Simulation summary

HSE06 hybrid DFT gives the (010) surface of La3Ni4Ga2 [C2/m] (4.2 Å film) (remark: doubtful: it includes the strain energy of another functional's geometry) a surface energy γ of 1.12 J/m2.
HSEsol gives the cotunnite-type manganese(II) fluoride (001) surface (slab thickness = 3.4 Å) (remark: not the ground state) a largest on-site spin moment of 4.414 μB.